{"formula": "LiTaO₃ (lithium tantalate)", "sg": "No. 198", "measured": "LiTaO3 (R3c): smallest direct gap 4.9 eV (298 K)", "xc": "DFT (r2SCAN)", "calculated E_g^dir (with SOC) [eV]": 4.14}
{"formula": "SrTe₃S₆", "sg": "No. 36", "xc": "r2SCAN+rVV10", "calculated E_g^dir (with SOC) [eV]": 0.78}